Simulation summary

F/NH-terminated a-Si3N4 (4.3 F/nm², 4.3 NH/nm²), etch step (*N)SiF3 + CHF3(g) → *N(CHF2) + SiF4(g) (CHF3 breaking the last Si-N back bond; once the site has reacted with 2 HF), scission of the 1.67 Å bond at the Si with starting bonds Si-F 1.57, 1.58, 1.58 Å and Si-N 1.67 Å, in-plane cell area 1.16 nm² / rev-vdW-DF2//r2SCAN+rVV10 (remark: r2SCAN+rVV10 missed its lab check on barriers; its edge-sharing tetrahedra may be unusually reactive; one patch of a glass that a learned potential made; one site of one small amorphous model; the surface is metastable, as it has a lower form) / activation barrier (from the adsorbed state) 2.67 eV / transition-state energy (relative to the separated reactants) 2.30 eV / reverse barrier (from the adsorbed products) 3.20 eV / overall barrier (largest rise from any state to a later one, desorption included) 2.67 eV